Calculated properties

zinc-blende AlP in #216, neutral Al antisite on the P site (Al$_{\mathrm{P}}$), 32-atom cell by GGA-PBEsol -> net spin moment of the cell 2 μB, largest spin moment on one atom 0.202 μB
Ga4AlP5 in Imm2, neutral Ga vacancy (site 2 of 2), 30-atom cell by PBEsol+D3 (remark: doubtful) -> net spin moment of the cell 0.204 μB, largest spin moment on one atom 0.095 μB
WMoSe4 in P-6m2, neutral H interstitial, 24-atom cell by DFT-LDA (remark: doubtful) -> net spin moment of the cell 0.023 μB, largest spin moment on one atom 0.004 μB
HfNBr, neutral Br-site vacancy (V$_{\mathrm{Br}}$) in a sheet, 24-atom cell by PW91 (remark: doubtful: the moment doesn't fit the electron count, so bands are partly filled on this k-mesh) -> net spin moment of the cell 0.785 μB, largest spin moment on one atom 0.250 μB
WMo$_3$S$_4$Se$_4$ in #156, neutral Mo-site vacancy (V$_{\mathrm{Mo}}$) (site 3 of 3), 36-atom cell by PBE+D3(BJ) (remark: doubtful) -> net spin moment of the cell 0.201 μB, largest spin moment on one atom 0.068 μB
FeNbO4 in F222, Zn substituting for Fe, 1 in 8 by r²SCAN -> net spin moment of the cell 4 μB, largest spin moment on one atom 3.844 μB
MgCdZnO$_3$ in #156, neutral Cd-site vacancy (V$_{\mathrm{Cd}}$), 24-atom cell by RPBE -> net spin moment of the cell 2 μB, largest spin moment on one atom 0.246 μB
cubic Li$_3$Bi in #225, neutral Bi-site vacancy (V$_{\mathrm{Bi}}$), 32-atom cell by GGA-PBEsol (remark: doubtful: the moment doesn't fit the electron count, so bands are partly filled on this k-mesh) -> net spin moment of the cell 0.552 μB, largest spin moment on one atom 0.041 μB